At the r2SCAN on r2SCAN+rVV10 geometries level, one NO molecule in densified amorphous SiO2 (remark: not checked against measurements; the glass is a bond-switching model; the search can miss sites where the gas takes an electron or reacts; in some cells a lower path may be missing) shows a barrier to permeation (highest point of the easiest path through the glass, relative to the free gas, median over 5 cells) of 1.79 eV and a barrier to diffusion (highest point of the easiest path through the glass, relative to the lowest site, median over 5 cells) of 1.70 eV.
According to r2SCAN with semicore states, an In atom (bonded to 5 O at 2.05 to 2.29 Å) in InGaZnO$_4$ in a low-density amorphous state at 4.75 g/cm³ (undefected host, quenched structure no. 6) (remark: such values missed their lab check, which had only other elements; a learned potential made the glass) has a quadrupole coupling C_Q of ¹¹⁵In of 287 MHz.
According to HSE06 (partly with r2SCAN force constants) + T-matrix and Boltzmann transport, a magnesium substitutional on indium in zinc-blende InP [F-43m] (charge state -1, free-carrier scattering neglected, defect concentration 1 × 10²⁰ cm⁻³) (remark: the same calculation in r2SCAN missed its lab check on dopants that give free carriers; the defect's scattering is probably a little low; the change in the bonds probably reaches beyond the atoms calculated) has a lattice thermal conductivity at 300 K (with only the defect's force-constant change) of 50.3 W/(m K).
According to r2SCAN ΔSCF on r2SCAN+rVV10 geometries, an O atom (bonded to C, and to Hf of the surface) of intact adsorbed CF3COOH on amorphous HfO2 with 6.7 OH per nm² (coverage 0.84 per nm²) (remark: its lab check passed, but had no case like this; one small patch, and a learned potential made the glass; at best metastable, as a reacted form is lower; a bond of the surface opens) has a core-level O 1s binding energy (from the vacuum level of the adsorbate-free surface, calibrated to one measured line) of 535.93 eV, a core-level O 1s binding-energy shift (relative to the substrate's own line) of 1.58 eV, an initial-state part of the O 1s shift (relative to the substrate's own line) of 0.44 eV and a final-state (screening) part of the O 1s shift (relative to the substrate's own line) of 1.14 eV.
According to rev-vdW-DF2, a layer of Ru adatoms on the Ru(10-15) surface (1.35 nm² surface supercell) (remark: lies above a mixture of thinner and denser layers in rev-vdW-DF2) has a work function (3.0 per nm²) of 4.89 eV, a mean Bader charge per adsorbate (3.0 per nm²) of -0.08 e, a work function (11.8 per nm²) of 5.00 eV, a mean Bader charge per adsorbate (11.8 per nm²) of -0.04 e, a work function (14.8 per nm²) of 4.79 eV and a mean Bader charge per adsorbate (14.8 per nm²) of -0.04 e.
According to DFT (PBEsol), Mn at the Mo(110)/α-quartz SiO$_2$(0001) coincidence interface with O-terminated SiO$_2$ (solute coverage 1 atom per 1.19 nm², 17:6 coincidence cell, 4.7° rotation, SiO$_2$ strained -0.9% and -4.3%) (remark: the same calculation in r2SCAN missed its lab check; an idealized interface, with no sites tried inside the SiO2; the partner has distorted; the conductor would break within itself first; the fracture surfaces are metastable; the bare oxygen-rich face may have a lower form) has a Rice-Wang change in the work of separation per solute atom (negative if embrittling) (solute on the Mo fracture surface) of 0.15 eV.
According to ωB97M-V without VV10//ωB97X-D3(BJ), gaseous Rh(EtCp)(cod) (name: (1,5-cyclooctadiene)(ethylcyclopentadienyl)rhodium) (remark: not checked against measurements) has a mean static electronic polarizability of 29.3 Å³.
At the r2SCAN meta-GGA level, an O atom (bonded to 3 In and 1 Ga; 3.76 Å from the defect) at an O vacancy (charge +2; the missing O was bonded to 2 In, 1 Ga and 1 Zn; nearest metals In at 2.1 Å, In at 2.3 Å, Ga at 2.4 Å, Zn at 2.9 Å and Ga at 3.3 Å) in amorphous In-Ga-Zn oxide (In:Ga:Zn = 3:1:2) (remark: not checked against measurements; a learned potential made the glass; includes a lasting rearrangement of the glass; without the cell's charged background, about 0.2 eV higher per unit of positive charge; with the core hole its sign may differ) shows an initial-state O 1s binding-energy shift (relative to its element's mean in the defect-free film) of 0.18 eV and an initial-state O 1s binding-energy shift (relative to the same atom without the defect) of -0.27 eV.
According to r2SCAN meta-GGA, an O atom (bonded to 3 In; 2.57 Å from the defect) at interstitial H (charge -1; as H on metal; nearest metals Zn at 1.6 Å, Zn at 1.7 Å, In at 3.0 Å, Zn at 3.3 Å and In at 3.4 Å) in In-Zn-O in the amorphous phase (In:Zn at. ratio 2:1) (remark: such values missed their lab check; a learned potential made the glass; usually not the lowest form at this charge) has a quadrupole coupling C_Q of ¹⁷O of 4.09 MHz and a field-gradient asymmetry η of 0.60.
At the HSE06-D3//r2SCAN+rVV10 level, CoCp(CO)2 adsorbed on 4H-SiC(0001), with one OH on each top Si atom (coverage 1.02 per nm², intact) (remark: not checked against measurements; an idealized termination) shows an adsorption energy (negative if bound) of -0.57 eV.
According to HISS, vacant O site near the boundary between non-crystalline HfO$_2$ and non-crystalline InGaZn$_4$O$_7$ (3-coordinated site (all Hf) in amorphous HfO$_2$, 0.8 Å away from interface 2) (remark: one site in one model; shallow levels aren't counted; the defect moves or rebonds away from this site; a lower structure may be missing) has a stable charge across the gap of amorphous InGaZn4O7 of 2 e.
According to DD-PBE0 on HSE06 geometries, Ge on Si's site next to a vacancy of Si in β-Si3N4 [P63/m] (charge -1, spin 1/2, about C1 symmetry, nucleus: Si with 4 N at 1.69 to 1.74 Å, 1.69 Å from the atom with the most spin) has a net spin on the atom (in its Voronoi cell) of 0.011 electrons.
At the DFT (PBEsol) level, zb-GaN:La with La on 16.7% of cation sites (stress-free, Ga$_{40}$La$_8$N$_{48}$ SQS supercell, one configuration) (remark: not checked against measurements) shows an energy relative to the wurtzite phase of 37.4 meV per formula unit.
At the r2SCAN meta-GGA level, interstitial O in non-crystalline Ga$_2$O$_3$ (charge -2, as an oxide ion, with O bonded to Ga at 1.78 Å, Ga at 1.79 Å) (remark: a learned potential made the glass) shows a highest harmonic wavenumber of the defect's atoms, with the host held of 801 cm-1 and a Bader charge of that O of -1.32 e.
According to r2SCAN + dilute-defect thermodynamics, aluminum on the yttrium site in cubic Al$_2$Y [Fd-3m] (remark: not checked against measurements) has an effective (Arrhenius) formation energy at 300 °C (stoichiometric crystal) of 1.78 eV, an effective (Arrhenius) formation energy at 300 °C (0.2 at.% excess Al) of 0.00 eV and an effective (Arrhenius) formation energy at 300 °C (0.2 at.% excess Y) of 3.89 eV.
According to r2SCAN+rVV10, free-standing α-Al$_2$O$_3$ in the corundum structure (R-3c, (11-20) slab, thickness = 8 cation layers) (indexed with a = 4.8 Å, b = 4.8 Å, c = 13.0 Å, no adsorbates) (remark: the same calculation in HSE06 missed its lab check; the k-mesh can miss a band edge) has an ionisation energy (from the bulk band edge, mean of both faces) of 8.82 eV.
According to r2SCAN ΔSCF, a Zn atom (neighbours O at 1.89, 1.93 and 1.99 Å; H at 1.81 Å; nearest metal Zn at 3.01 Å; 1.76 Å from the defect) at an O vacancy holding one H (charge -1; as H on metal; the missing O was bonded to 4 Zn; nearest metals Zn at 1.8 Å, Zn at 1.8 Å, Zn at 2.2 Å, Zn at 2.7 Å and Zn at 3.3 Å) in amorphous Ga-Zn oxide (Ga:Zn = 1:5) (remark: not checked against measurements; a learned potential made the glass; metals trap two of the electrons, and in HSE06 such forms are almost never as stable as charge +1; without the cell's charged background, about 0.2 eV higher per unit of positive charge) has a core-level Zn 2p binding-energy shift (relative to its element's mean in the defect-free film) of 0.32 eV.
According to HSE06-D3(BJ)//r2SCAN+rVV10, the etch step *Al + *NH2 + HF(g) + HF(g) → *Al-F + HF(g) + NH3(g) (HF turning NH2 into NH3, with a second HF as the proton's relay) on slab of AlN(10-10) with one NH$_2$ adsorbed at each top-layer Al site and one H at each top-layer N site (0.93 nm² supercell) (remark: not checked against measurements) has a reaction energy (from the separated reactants to the separated products) of -1.32 eV, a reaction energy (from the separated reactants to the adsorbed products, before desorption) of -1.33 eV and a desorption energy of both gaseous products of 0.01 eV.
According to r2SCAN+rVV10, the band of the bend of SiH bonded to three Si (6 modes per cell) at the reacting site after the step AsH3(g) → AsH2* + H* (at two bonded surface atoms (bare Si and bare Si)) on otherwise H-saturated Si(110) surface (1.3 nm² supercell) (remark: the product may have lower forms) has a harmonic wavenumber (intensity-weighted mean) of 632 cm-1 and a harmonic wavenumber with D in place of H of 473 cm-1.
At the RPBE//rev-vdW-DF2 level, CNH$_2$ adsorbed on θ-CuAl$_2$(001) with Al termination (remark: the same calculation in rev-vdW-DF2 missed its lab check) shows a formation energy (against CH4(g), NH3(g) and H2(g)) of 2.29 eV.
At the r2SCAN meta-GGA level, the hydrogen–vacancy complex (H$_\text{i}$–V$_\text{O}$) in monoclinic HfZrO$_4$ [Pc] (polar orthorhombic phase, Hf and Zr in alternate (001) planes, charge -3, at a 3-fold site of O, C1 symmetry, local vibrational mode: the 2nd highest of 3) shows a harmonic wavenumber of 1135 cm-1, a harmonic wavenumber (96-site cell, one k-point) of 1153 cm-1 and a harmonic wavenumber (D in place of the defect's H) of 813 cm-1.
At the optB88-vdW//rev-vdW-DF2 level, SiH2I2 adsorbed on Mo(111) (remark: the same calculation in rev-vdW-DF2 missed its lab check on binding energies; some starts fell apart, so it may be short-lived) shows a harmonic free energy of adsorption at 10 Pa (200 °C) of -0.13 eV, a harmonic free energy of adsorption at 10 Pa (300 °C) of 0.12 eV and a harmonic free energy of adsorption at 10 Pa (400 °C) of 0.36 eV.
At the ωB97M-V//ωB97X-D3(BJ) level, gaseous Zr(OMe) (name: methoxozirconium) shows a Zr 4d share of the extra electron's orbital in the relaxed anion of 96 % and a root-mean-square radius of the extra electron's orbital in the relaxed anion of 1.5 Å.
At the PBEsol + spin-orbit coupling + Landauer transport level, the [1-10] symmetric tilt grain boundary Σ9(114) in fcc iridium (remark: the same calculation in r2SCAN missed its lab check; a lower structure may exist) shows a specific resistance of 0.584 fΩ m², a mean electron reflection probability of 53.2 % and a Landauer conductance per area of 0.9111 ×10¹⁵ S/m².
At the DLPNO-CCSD(T)/CBS//B3LYP-D4 plus ωB97M-V/SMD solvation with no outer waters and a literature proton hydration energy level, [HfCl(OH)(H$_2$O)$_6$]²⁺ = [HfCl(OH)$_2$(H$_2$O)$_4$]⁺ + H$_2$O + H⁺ (aqueous) (remark: the same calculation in ωB97M-V/SMD missed its lab check; the method's mean absolute error on like measurements is 4.4 log units) shows a pKa at 25 °C of -2.7.
According to DD-RSH-CAM, a tin substitutional on titanium in rutile TiO$_2$ (remark: not converged with the cell's size) has a transition level above valence band (+1/0) of 0.70 eV and a transition level below conduction band (+1/0) of 3.38 eV.
According to r2SCAN+rVV10, an antipolar Pbca ZrO$_2$ (100) slab in vacuum (6 cation layers) (indexed with a = 10.1 Å, b = 5.3 Å, c = 5.1 Å, no adsorbates) (remark: not checked against measurements; the k-mesh can miss a band edge) has an ionisation energy (mean of both faces) of 7.39 eV, an electron affinity (mean of both faces) of 3.31 eV and a calculated band gap (counting any surface states) of 4.08 eV.
According to r2SCAN+rVV10, wurtzite Zn0.67Mg0.33O with Ga on 12.5% of the cation sites and compensating vacancies on 6.25% of the cation sites (stress-free, one quasi-random Zn23Mg16Ga6O48 cell, lowest unconstrained path found for polarization reversal in 48 formula units) (remark: not checked against measurements) has a switching barrier of 17.7 meV per formula unit.
According to rev-vdW-DF2, Al(CH$_3$)$_3$Cl on Al-terminated Al$_3$Ti(110) (remark: this method missed its lab check) has a formation energy (against Al(s), CH4(g), HCl(g) and H2(g)) of -0.09 eV.
According to PBE0-D3(BJ)//ωB97X-D3(BJ), the gas-phase ion-pair formation e⁻ + Ti(SiH3)(OMe)3 → Ti(SiH3)(OMe)2⁺ (rearranged) + OCH3⁻ + e⁻ (remark: not checked against measurements; a ground state's spin is unsure) has a thermochemical threshold energy at 0 K of 9.58 eV.
At the r2SCAN-D4//ωB97X-D3(BJ) level, the gas-phase dissociative electron attachment e⁻ + CrO2 → CrO⁻ + O (remark: not checked against measurements; a ground state's spin is unsure) shows a thermochemical threshold energy at 0 K of 4.19 eV.
According to PBEsol + Boltzmann transport with a constant relaxation time, tetragonal Cs$_5$Hg$_{19}$ [I4/m] (r2SCAN-optimized geometry) (remark: the same calculation in r2SCAN missed its lab check on Hall coefficients for a constant mean free path) has an ordinary weak-field Hall coefficient at 295 K (negative if electron-like) (field along a) of -33.6 ×10⁻¹⁰ m³/C, an ordinary weak-field Hall coefficient at 295 K (negative if electron-like) (field along c) of -17.9 ×10⁻¹⁰ m³/C and an ordinary weak-field Hall coefficient at 295 K (negative if electron-like) (averaged over directions) of -28.4 ×10⁻¹⁰ m³/C.